Simulation summary

At the r²SCAN level, monoclinic Mg4Rh2Bi5 (P2/m) (remark: metallic, and in good metals electrons carry most of the heat) shows a ratio of bulk to shear moduli (K/G) of 4.76, a longitudinal wave velocity of 2.68 km s⁻¹, a shear wave velocity of 1.08 km s⁻¹, an average elastic wave velocity vm of 1.23 km s⁻¹, a Debye temperature TD of 126 K and a κ_min of 0.32 W/m·K.
At the r²SCAN level, hexagonal ScZr2Ga6 (P6/mmm) (remark: metallic, and in good metals electrons carry most of the heat) shows a ratio of bulk to shear moduli (K/G) of 1.61, a longitudinal wave velocity of 5.38 km s⁻¹, a shear wave velocity of 3.13 km s⁻¹, an average elastic wave velocity vm of 3.48 km s⁻¹, a Debye temperature TD of 396 K and a κ_min of 0.95 W/m·K.
According to r²SCAN, orthorhombic Y2CoRhAl4 (Amm2) (remark: metallic, and in good metals electrons carry most of the heat) has a ratio of bulk to shear moduli (K/G) of 1.97, a longitudinal wave velocity of 5.61 km s⁻¹, a shear wave velocity of 3.09 km s⁻¹, an average elastic wave velocity vm of 3.44 km s⁻¹, a Debye temperature TD of 389 K and a κ_min of 0.95 W/m·K.
At the r²SCAN level, rhombohedral CaMnIn4S8 (R3m) shows a ratio of bulk to shear moduli (K/G) of 4.23, a longitudinal wave velocity of 4.64 km s⁻¹, a shear wave velocity of 1.97 km s⁻¹, an average elastic wave velocity vm of 2.22 km s⁻¹, a Debye temperature TD of 231 K and a κ_min of 0.58 W/m·K.
According to r²SCAN+U, monoclinic LiBaCrF6 (P2_1/c) has a ratio of bulk to shear moduli (K/G) of 1.92, a longitudinal wave velocity of 4.02 km s⁻¹, a shear wave velocity of 2.23 km s⁻¹, an average elastic wave velocity vm of 2.48 km s⁻¹, a Debye temperature TD of 311 K and a κ_min of 0.84 W/m·K.
According to r²SCAN+rVV10, monoclinic CaAuScTe3 (P2_1/m) has a ratio of bulk to shear moduli (K/G) of 2.10, a longitudinal wave velocity of 3.33 km s⁻¹, a shear wave velocity of 1.80 km s⁻¹, an average elastic wave velocity vm of 2.01 km s⁻¹, a Debye temperature TD of 198 K and a κ_min of 0.42 W/m·K.
At the r²SCAN level, orthorhombic ordered Mg0.5Cd0.5S (Pmn2_1) shows a ratio of bulk to shear moduli (K/G) of 2.74, a longitudinal wave velocity of 4.60 km s⁻¹, a shear wave velocity of 2.28 km s⁻¹, an average elastic wave velocity vm of 2.56 km s⁻¹, a Debye temperature TD of 272 K and a κ_min of 0.65 W/m·K.
At the r²SCAN level, orthorhombic Cu2PSe3 (Imm2) (remark: metallic, and in good metals electrons carry most of the heat) shows a ratio of bulk to shear moduli (K/G) of 2.34, a longitudinal wave velocity of 4.37 km s⁻¹, a shear wave velocity of 2.28 km s⁻¹, an average elastic wave velocity vm of 2.55 km s⁻¹, a Debye temperature TD of 277 K and a κ_min of 0.66 W/m·K.